Simulation summary

Au2SnSb in R-3m by DFT-HSE06 → min. optical phonon freq. at Γ (imag. as negative) 79.77 cm⁻¹
tetragonal Si7C in I-42m by DFT-r2SCAN → min. optical phonon freq. at Γ (imag. as negative) 184.1 cm⁻¹, direction-averaged lattice contribution to the thermal conductivity at 300 K 97.00 W m-1 K-1, κ_lat ⊥ c at 300 K 101.5 W m-1 K-1, lattice thermal conductivity κ_L along c at 300 K 88.08 W m-1 K-1, mean phonon thermal conductivity κ_ph at 300 K, excluding phonon-isotope scattering 102.5 W m-1 K-1
monoclinic molybdenum tantalum vanadium carbide Mo2TaVC2 in Cm by DFT-PBEsol → min. optical phonon freq. at Γ (imag. as negative) 137.6 cm⁻¹, electron-phonon mass enhancement parameter λ 0.512, electron MFP at 300 K 3.949 nm
trigonal gallium aluminum antimonide GaAl2Sb3 in P3m1, at 6 GPa by DFT-PBEsol → min. optical phonon freq. at Γ (imag. as negative) 34.54 cm⁻¹, direction-averaged lattice contribution to the thermal conductivity at 300 K 19.48 W m-1 K-1, κ_lat ⊥ c at 300 K 19.81 W m-1 K-1, lattice thermal conductivity κ_L along c at 300 K 18.84 W m-1 K-1, mean phonon thermal conductivity κ_ph at 300 K, excluding phonon-isotope scattering 19.86 W m-1 K-1
tetragonal ordered Ge0.25Si0.75 in I-42d, +1.5% uniaxial strain along [100] by DFT-r2SCAN → min. optical phonon freq. at Γ (imag. as negative) 123.7 cm⁻¹
orthorhombic intermetallic Au3Ag in Pmm2, at 1.5 GPa by DFT-HSE06 → min. optical phonon freq. at Γ (imag. as negative) 47.76 cm⁻¹
tetragonal Al4CN2O in I-42m by DFT-r2SCAN → min. optical phonon freq. at Γ (imag. as negative) 317.2 cm⁻¹, direction-averaged lattice contribution to the thermal conductivity at 300 K 90.19 W m-1 K-1, κ_lat ⊥ c at 300 K 90.74 W m-1 K-1, lattice thermal conductivity κ_L along c at 300 K 89.08 W m-1 K-1, mean phonon thermal conductivity κ_ph at 300 K, excluding phonon-isotope scattering 90.33 W m-1 K-1
Nb2IrPt5 in I4/mmm, -1% uniaxial strain along [100] by PET-OMat-S (machine-learned potential) → min. optical phonon freq. at Γ (imag. as negative) 63.25 cm⁻¹
tetragonal strontium calcium antimonide SrCaSb in I4/mmm by LDA+SOC → min. optical phonon freq. at Γ (imag. as negative) 64.69 cm⁻¹
tetragonal LuSbO4 in I41/a by r²SCAN+D3(BJ)-ATM → min. optical phonon freq. at Γ (imag. as negative) 63.29 cm⁻¹, average ε_∞ 4.239, isotropically averaged refractive index n(λ → ∞) 2.059, double refraction (n_e − n_o) -0.046
rhombohedral Cd5SSe3Te in R3m, -1.2% uniaxial strain along [11-20] by PET-MAD-S 1.6 (machine-learned potential) → min. optical phonon freq. at Γ (imag. as negative) 22.98 cm⁻¹
orthorhombic intermetallic VWIrCu in Pmmm by HSE12 → min. optical phonon freq. at Γ (imag. as negative) 114.2 cm⁻¹
monoclinic Cu2ZnSiS2Se2 in C2 by DFT-PBEsol → min. optical phonon freq. at Γ (imag. as negative) 69.21 cm⁻¹
β-ZrSi in Cmcm by AM05 → min. optical phonon freq. at Γ (imag. as negative) 165.4 cm⁻¹
rhombohedral Cd5ZnSSe5 in R3, -0.5% biaxial strain in the (0001) plane by PET-OMAD-S (machine-learned potential) → min. optical phonon freq. at Γ (imag. as negative) 35.17 cm⁻¹
monoclinic KH2N in P21/m by DFT-PBEsol → min. optical phonon freq. at Γ (imag. as negative) 80.86 cm⁻¹, average ε_∞ 2.781, isotropically averaged refractive index n(λ → ∞) 1.667
cubic cesium yttrium ruthenium hydride CsYRuH6 in F-43m by MACE-MPA-0 (machine-learned potential) → min. optical phonon freq. at Γ (imag. as negative) -143.0 cm⁻¹
tetragonal magnesium mercury zinc selenide Mg2HgZnSe4 in P-4m2 by PET-MAD-S 1.6 (machine-learned potential) → min. optical phonon freq. at Γ (imag. as negative) 29.30 cm⁻¹, direction-averaged lattice contribution to the thermal conductivity at 300 K 2.249 W m-1 K-1, κ_lat ⊥ c at 300 K 2.891 W m-1 K-1, lattice thermal conductivity κ_L along c at 300 K 0.964 W m-1 K-1, mean phonon thermal conductivity κ_ph at 300 K, excluding phonon-isotope scattering 2.333 W m-1 K-1
monoclinic ordered PbSi0.5Ge1.5 in Cm, on the lattice of Sn2SiGe3 by DFT (LDA) → min. optical phonon freq. at Γ (imag. as negative) 41.70 cm⁻¹
orthorhombic indium gallium aluminum arsenide InGa2AlAs4 in Amm2, -2% uniaxial strain along [100] by PET-OMat-S (machine-learned potential) → min. optical phonon freq. at Γ (imag. as negative) 37.61 cm⁻¹
monoclinic intermetallic Fe2Mn3Ni in C2/m, on the lattice of Fe2Pd3Ni by PET-OMat-S (machine-learned potential) → min. optical phonon freq. at Γ (imag. as negative) 127.5 cm⁻¹
tetragonal ordered ZnSe0.25Te0.75 in P4/mmm by DFT-HSE06 → min. optical phonon freq. at Γ (imag. as negative) -90.81 cm⁻¹
Ni4Au in R-3m, at 6 GPa by EAM (force field) → min. optical phonon freq. at Γ (imag. as negative) 52.12 cm⁻¹
antiperovskite Sc3TlC by rev-vdW-DF2 → min. optical phonon freq. at Γ (imag. as negative) 118.9 cm⁻¹
tetragonal Sr2SeH2 in I4/mmm by DFT-PBEsol → min. optical phonon freq. at Γ (imag. as negative) 99.43 cm⁻¹, average ε_∞ 5.237, isotropically averaged refractive index n(λ → ∞) 2.288, double refraction (n_e − n_o) 0.019
Ta3Nb5Au2 in Amm2, at 2 GPa by DFT-r2SCAN → min. optical phonon freq. at Γ (imag. as negative) 42.21 cm⁻¹
trigonal Sr3S2Se in P-3m1 by DFT-PBEsol → min. optical phonon freq. at Γ (imag. as negative) 84.62 cm⁻¹, average ε_∞ 5.061, average linear thermal expansion coefficient at 300 K 13.62 ×10⁻⁶ K⁻¹, linear thermal expansion coefficient perpendicular to the c axis at 300 K 13.67 ×10⁻⁶ K⁻¹, CTE ∥ c at 300 K 13.53 ×10⁻⁶ K⁻¹, mean Gruneisen parameter ⟨γ⟩ (300 K) 1.439
orthorhombic Si2CSn in Fmm2, +3% biaxial strain in the (010) plane by DFT-r2SCAN → min. optical phonon freq. at Γ (imag. as negative) 144.0 cm⁻¹
monoclinic calcium hafnium zirconium arsenide Ca2HfZrAs4 in P2/m, on the lattice of Ca2HfZrP4 by PET-OMat-S (machine-learned potential) → min. optical phonon freq. at Γ (imag. as negative) 83.76 cm⁻¹
orthorhombic ordered In0.25Al0.75As in Pmm2 by DFT-HSE06 → min. optical phonon freq. at Γ (imag. as negative) 65.43 cm⁻¹
ZnMoN2 in P63/mmc, +0.75% biaxial strain in the (10-10) plane by DFT-r2SCAN → min. optical phonon freq. at Γ (imag. as negative) 66.44 cm⁻¹
tetragonal intermetallic CaYNi2 in P4/mmm, on the lattice of CaYPt2 by PET-OMat-S (machine-learned potential) → min. optical phonon freq. at Γ (imag. as negative) 74.00 cm⁻¹